compound	space group	case	method	remark	net magnetic moment μ [μ_B/atom]
half-Heusler PtTmSb	-	-	PBEsol+U+SOC	-	0.59
Ni8Au3	C2/m	-	optPBE-vdW	-	0.37
Ti₂MoHf₂S₅Se₅	Cm, #8	-	rVV10	-	0.11
InCr₂Cl₆ (101̄1)	P3̄1m, #162	t_film = 12.7 Å	r²SCAN	-	0.78
half-Heusler SnAuTm (110)	-	t_film = 4.7 Å	GGA-PBEsol	-	0.47
SnTiZr (100)	I4/mmm, #139	t_film = 7.9 Å	r²SCAN	-	0.53
Pt₂CoCr (100)	I4/mmm, #139	t_film = 3.7 Å	GGA-PBEsol	not the ground state	1.05
FeLiCl₄ (100)	I4̄, #82	t_film = 11.1 Å	GGA-PBEsol	-	0.83
MnSb₂ (111)	Pa3̄, #205	t_film = 7.5 Å	r²SCAN	-	1.13
Rh₆IrFe₂ (100)	C2/m, #12	t_film = 12.4 Å	GGA-PBEsol	-	0.64
Co4PtNi	P6/mmm	(11-20) surface, 4.0 Å film	r²SCAN	-	1.53
orthorhombic FeBiO₃ (001)	-	t_film = 10.7 Å	LDA	not the ground state	0.71